Sc<sub>3</sub>C<sub>2</sub> (R-3m, no. 166) by r²SCAN+rVV10 => mass density 3.17 g/cm^3, energy above the lowest-energy combination of other phases 52 meV per atom, cohesive energy E<sub>c</sub> 6.21 eV/atom, density of states at the Fermi energy 0.26 per eV per atom
Ti<sub>6</sub>IrGa (Pm-3, no. 200) by DFT (LDA) => mass density 7.64 g/cm^3, energy above the lowest-energy combination of other phases 6 meV per atom, density of states at the Fermi energy 1.51 per eV per atom
NiPdSn<sub>2</sub> (Pmc2<sub>1</sub>, no. 26) by DFT (r2SCAN) => mass density 9.21 g/cm^3, energy above the lowest-energy combination of other phases 42 meV per atom, cohesive energy E<sub>c</sub> 4.13 eV/atom, density of states at the Fermi energy 0.29 per eV per atom
Nd<sub>2</sub>Mo<sub>4</sub>O<sub>15</sub> (P-1, no. 2) by hybrid DFT (HSE06) => mass density 4.62 g/cm^3, energy above the lowest-energy combination of other phases 12 meV per atom
KBa<sub>2</sub>Nb<sub>3</sub>O<sub>9</sub> (P-3m1, no. 164) by DFT (r2SCAN) => mass density 6.06 g/cm^3, energy above the lowest-energy combination of other phases -3 meV per atom, cohesive energy E<sub>c</sub> 6.35 eV/atom, density of states at the Fermi energy 0.21 per eV per atom
SrAuZn<sub>3</sub> (I4mm, no. 107) by DFT (r2SCAN) => mass density 7.77 g/cm^3, energy above the lowest-energy combination of other phases 33 meV per atom, cohesive energy E<sub>c</sub> 2.32 eV/atom, density of states at the Fermi energy 0.50 per eV per atom
Ba<sub>3</sub>MoO<sub>6</sub> (P2<sub>1</sub>/c, no. 14) by r²SCAN+U => mass density 5.94 g/cm^3, energy above the lowest-energy combination of other phases 20 meV per atom
Ti<sub>3</sub>GaN (Cmcm, no. 63) by DFT (r2SCAN) => mass density 5.58 g/cm^3, energy above the lowest-energy combination of other phases -64 meV per atom, cohesive energy E<sub>c</sub> 5.51 eV/atom, density of states at the Fermi energy 0.56 per eV per atom
Rb<sub>2</sub>SiAs<sub>2</sub> (Ibam, no. 72) by r²SCAN+rVV10 => mass density 3.66 g/cm^3, energy above the lowest-energy combination of other phases -93 meV per atom, cohesive energy E<sub>c</sub> 3.10 eV/atom
BiMg<sub>2</sub>VO<sub>6</sub> (Pnma, no. 62) by DFT (r2SCAN) => mass density 5.09 g/cm^3, energy above the lowest-energy combination of other phases 4 meV per atom, cohesive energy E<sub>c</sub> 5.22 eV/atom; vs expt.: BiMg2VO6 (Cmcm): density 5.093 g/cm³ (single crystal, calculated from X-ray cell, single-crystal X-ray diffraction)
orthorhombic HoCrO<sub>3</sub> by DFT (r2SCAN) => mass density 8.17 g/cm^3, energy above the lowest-energy combination of other phases -60 meV per atom
Sr<sub>2</sub>ZnOsO<sub>6</sub> double perovskite by DFT (r2SCAN) => mass density 7.09 g/cm^3, energy above the lowest-energy combination of other phases -2 meV per atom, cohesive energy E<sub>c</sub> 5.18 eV/atom, density of states at the Fermi energy 0.42 per eV per atom
KBa<sub>4</sub>O<sub>5</sub> (Immm, no. 71) by DFT-PBEsol => mass density 5.49 g/cm^3, energy above the lowest-energy combination of other phases 45 meV per atom, density of states at the Fermi energy 0.83 per eV per atom
Li2TiV2O6 (C2/m) by r²SCAN+U => mass density 3.96 g/cm^3, energy above the lowest-energy combination of other phases 43 meV per atom
MnB<sub>4</sub> (Pnnm, no. 58) by DFT (r2SCAN) => mass density 4.53 g/cm^3, energy above the lowest-energy combination of other phases -34 meV per atom, cohesive energy E<sub>c</sub> 5.83 eV/atom, density of states at the Fermi energy 0.05 per eV per atom; vs expt.: MnB4 (monoclinic): density 4.45 g/cm³ (theoretical density from lattice)
Pd<sub>3</sub>Sn<sub>2</sub>As (Cmc2<sub>1</sub>, no. 36) by DFT (r2SCAN) => mass density 9.23 g/cm^3, energy above the lowest-energy combination of other phases 27 meV per atom, cohesive energy E<sub>c</sub> 4.06 eV/atom, density of states at the Fermi energy 0.31 per eV per atom
DyPtSi (Pnma, no. 62) by DFT (r2SCAN) => mass density 11.54 g/cm^3, energy above the lowest-energy combination of other phases 9 meV per atom, density of states at the Fermi energy 0.41 per eV per atom
orthorhombic LuMnO<sub>3</sub> by r²SCAN+U => mass density 8.38 g/cm^3
Tl<sub>2</sub>P<sub>2</sub>S<sub>6</sub> (Immm, no. 71) by r²SCAN+rVV10 => mass density 4.54 g/cm^3, energy above the lowest-energy combination of other phases -44 meV per atom, cohesive energy E<sub>c</sub> 3.44 eV/atom
HoGa (Cmcm, no. 63) by optB86b-vdW => mass density 8.46 g/cm^3, energy above the lowest-energy combination of other phases -33 meV per atom, density of states at the Fermi energy 0.88 per eV per atom
La5V2O12 (C2) by r²SCAN+U => mass density 5.73 g/cm^3, energy above the lowest-energy combination of other phases 26 meV per atom
TiMo5 (C2/m) by r²SCAN+D4 => mass density 9.42 g/cm^3, energy above the lowest-energy combination of other phases 2 meV per atom, density of states at the Fermi energy 0.53 per eV per atom
VWNi<sub>6</sub> (P4/mmm, no. 123) by DFT (r2SCAN) => mass density 10.83 g/cm^3, energy above the lowest-energy combination of other phases 11 meV per atom, cohesive energy E<sub>c</sub> 5.20 eV/atom, density of states at the Fermi energy 0.54 per eV per atom
HfRh3B (Pm-3m) by DFT (r2SCAN) => mass density 12.03 g/cm^3, energy above the lowest-energy combination of other phases 43 meV per atom, cohesive energy E<sub>c</sub> 6.59 eV/atom, density of states at the Fermi energy 0.02 per eV per atom
CuAlBr<sub>4</sub> (P-42c, no. 112) by r²SCAN+rVV10 => mass density 4.08 g/cm^3, energy above the lowest-energy combination of other phases -13 meV per atom, cohesive energy E<sub>c</sub> 3.26 eV/atom
Y<sub>3</sub>Ag (Pnma, no. 62) by rev-vdW-DF2 => mass density 5.52 g/cm^3, energy above the lowest-energy combination of other phases 32 meV per atom, density of states at the Fermi energy 0.89 per eV per atom
Mn<sub>2</sub>Ni (I4/mmm, no. 139) by DFT (r2SCAN) => mass density 7.13 g/cm^3, energy above the lowest-energy combination of other phases 4 meV per atom, cohesive energy E<sub>c</sub> 3.90 eV/atom, density of states at the Fermi energy 0.72 per eV per atom
CaMg2Sb2 (P-3m1) by DFT (r2SCAN) => mass density 3.88 g/cm^3, energy above the lowest-energy combination of other phases -98 meV per atom, cohesive energy E<sub>c</sub> 3.01 eV/atom; vs expt.: density 3.95 g/cm³ (Al2CaSi2 type, direct density measurement)
NiCuAl (Cmcm, no. 63) by DFT (r2SCAN) => mass density 7.09 g/cm^3, energy above the lowest-energy combination of other phases 37 meV per atom, cohesive energy E<sub>c</sub> 4.46 eV/atom, density of states at the Fermi energy 0.26 per eV per atom
ThNiHg (Cmcm) by DFT (r2SCAN) => mass density 12.53 g/cm^3, energy above the lowest-energy combination of other phases -46 meV per atom, cohesive energy E<sub>c</sub> 4.12 eV/atom, density of states at the Fermi energy 0.54 per eV per atom
YAg<sub>3</sub> (I4/mmm, no. 139) by DFT (r2SCAN) => mass density 8.50 g/cm^3, energy above the lowest-energy combination of other phases 52 meV per atom, cohesive energy E<sub>c</sub> 3.39 eV/atom, density of states at the Fermi energy 0.50 per eV per atom
CaScTl (P6<sub>3</sub>/mmc, no. 194) by DFT (r2SCAN) => mass density 6.08 g/cm^3, cohesive energy E<sub>c</sub> 3.09 eV/atom, density of states at the Fermi energy 0.13 per eV per atom